Calculated properties

When 4H-SiC (space group P6₃mc) with 1.56% of the Si atoms replaced by Bi (7.6×10²⁰ cm⁻³) (periodic supercell, dopant charge state q = 0, k site next to 4 C, undoped r2SCAN cell parameters, site point group 3m, SOC not included) is calculated with TASK on r2SCAN geometries (remark: not checked against measurements; another form is close in energy, and other methods may prefer it), the calculated mean energy of the Bi s level in the gap (above the valence band edge) is 2.87 eV, the calculated bottom of the Bi s level in the gap (above the valence band edge) is 2.46 eV, the calculated top of the Bi s level in the gap (above the valence band edge) is 3.09 eV, the filling of the Bi s level in the gap is 49 % and the share on Bi of the Bi s level in the gap is 31 %.